DFT results

r2SCAN predicts that Zr2NbGe2 (space group Cmmm) has a total magnetic moment per atom of 0.00 μB/atom.
r2SCAN+rVV10 gives a neutral Ag vacancy in CsAgHfTe3 (space group Cmcm) a change in total cell magnetization due to one vacancy of 0.00 Bohr magnetons.
r2SCAN predicts that KGdH4 (space group Pnma) has a ΔE_f of -0.54 eV/atom.
r2SCAN gives MnNi₂Pd₃ (space group #164) a largest site-resolved magnetic moment of 4.03 Bohr magnetons, a volume magnetization μ_0M of 0.94 T, a magnitude of the spin polarization at the Fermi level of 55 % and an energy of the lowest non-ferromagnetic order relative to the ferromagnetic state of 6.5 meV per magnetic atom.
r2SCAN predicts that Mg₃IrO₆ (space group #206) has a theoretical E_gap of 0.85 eV.
r2SCAN predicts that BaP₁₀ (space group #36) has a ΔE_f of -0.34 eV/atom.
r2SCAN predicts that the (10-11) surface of Ca2Pd6Si (space group R-3m) has a surface energy per unit area of 1.29 J/m^2.
r2SCAN predicts that SnSi2N4 (space group Fd-3m) has a mass density of 5.59 g cm⁻³, an E_compound − E_competing phases of 228 meV per atom and a cohesive energy E_c of 5.15 eV/atom.
r2SCAN+rVV10 gives HfPd2Hg (space group P4/nmm) a mass density of 13.88 g cm⁻³, an E_compound − E_competing phases of 34 meV per atom, a cohesive energy E_c of 4.70 eV/atom and a Fermi-level density of states of 0.41 per eV per atom.
r2SCAN predicts that Pr₇Hf₃H₃Se₁₅ (space group #176) (remark: 4f moments left out) has a total magnetic moment per atom of 0.00 μB/atom.
HSE06 predicts that Ca5Mg4V6O24 (space group C2) has a theoretical smallest direct gap of 4.97 eV, a mass density of 3.23 g cm⁻³ and an E_compound − E_competing phases of 32 meV per atom. When Ca5Mg4V6O24 (Ia-3d) is measured, the optical gap is 2.59 eV (powder, undoped, UV-vis diffuse reflectance).
rev-vdW-DF2 predicts that Ga₃SbO₆F₂ (space group #163) has a theoretical E_gap of 2.62 eV.